## interstitial O near SiO$_{2}$ on Si-strained Si$_{0.5}$Ge$_{0.5}$(001), 0.8 Å deep in Si$_{0.5}$Ge$_{0.5}$ from interface 2, bonded to 2 Si in the 0 charge state and to 2 Si in the -2 state
HISS results
remark: one site in one model; shallow levels aren't counted; the defect moves or rebonds away from this site
charge state with the lowest formation energy at every Fermi level in the Si$_{0.5}$Ge$_{0.5}$ gap: 0.00 e